Simulation summary

Crystal, Symmetry, System, Theory, Remark, "Lattice thermal conductivity κL (300 K, 1e21 defects/cm³) [W/(m·K)]"
4H-SiC, P63mc, "substitutional Hf impurity at the Si site, 4H polytype, quasi-cubic (k) Si site, neutral, averaged over directions", r²SCAN + T-matrix and Boltzmann transport, "this method missed its lab check; rough, as it's largely extrapolated to long waves", 39.3